Task: estimate the DFT-PBEsol result for the band of the O-H stretch of OH bonded to Ge (one mode per cell) at the reacting site after the step Ge-O-H* + HfCl4 → Ge-O-HfCl3* + HCl (earlier: GeCl4 binds at O-H and loses Cl as HCl, then H2O replaces the grafted group's Cl with OH, releasing HCl (three times)) on Q³ α-cristobalite SiO2(101) surface (4.9 SiOH nm⁻²) (1.6 nm² cell) (remark: not checked against measurements; the product may have lower forms).
Answer: infrared intensity (per cell, field normal to the surface) 16 km/mol